DFT results

W2Se3Te, two-dimensional crystal by PBEsol (remark: doubtful) → work function 4.95 eV
ZrMnRh2 (110) (space group Fm-3m), 4.4 Å thin film by SevenNet-0 (machine-learned potential) → specific surface energy 1.47 J m-2